Computed values

| Compound | Symmetry | Case | Theory | Remark | Result |
|---|---|---|---|---|---|
| Ti₄Nb₄Mo₇Pb | Imma | far pair | HSE06 | - | DOS near EF (about ±0.4 eV) 0.800 states/eV per atom |
| Hf₃ZrBi₂P₂ | P3m1 | - | HSE12s | - | DOS near EF (about ±0.4 eV) 0.247 states/eV per atom |
| Ca₅Si₂Bi | Fmmm | Caᵢ⁰ defect, 32-atom cell | HSE06 | doubtful: the average over energy may be far from the value at the Fermi level itself, and can even change the other way | DOS near EF (about ±0.4 eV) 0.278 states/eV per atom |
| VTaCSe₂ | - | Br_Se defect (next to 3 Ta) in a sheet, 25% Br | HISS | - | DOS near EF (about ±0.4 eV) 0.203 states/eV per atom |
| MgFeCr₃AlO₈ | R3m | N_O defect (next to 3 Cr and 1 Fe), 1 in 16 | PBEsol | not the ground state | DOS near EF (about ±0.4 eV) 0.348 states/eV per atom; spin polarization near the Fermi level -20.71 %; total spin magnetic moment of the cell 25.52 Bohr magnetons; maximum spin magnetic moment on a single atom 3.388 Bohr magnetons |
| Ca₂Pd₄Ga₃Sb | P4̄m2 | V_Ga⁰ defect (4-fold site), 30-atom cell | PBEsol | - | DOS near EF (about ±0.4 eV) 0.490 states/eV per atom |
| Zr3GaC2 | P63/mmc | - | PBEsol | - | DOS near EF (about ±0.4 eV) 0.298 states/eV per atom |
| corundum-type Ti2O3 | R-3c | - | r2SCAN+rVV10 | - | DOS near EF (about ±0.4 eV) 0.533 states/eV per atom |